Computed values

With RPBE ΔSCF on r2SCAN+rVV10 geometries, we obtain for a surface Cu atom (bonded to 9 Cu, and to C of the adsorbate; 0.1 Å above the adsorbate-free surface's top heavy atom; one of 6 alike) beside reacted InMe3 (split into CH3In (on Cu) and 2 × CH3 (on Cu)) on pristine Cu(111) (surface coverage 1.14 nm⁻²) (remark: its lab check passed, but had no case like this; other products may be lower) a Cu 2p3/2 core-level binding energy (CLBE, Fermi-level reference, aligned to one measured peak) of 932.64 eV and a Cu 2p3/2 binding energy shift relative to the substrate peak of -0.17 eV.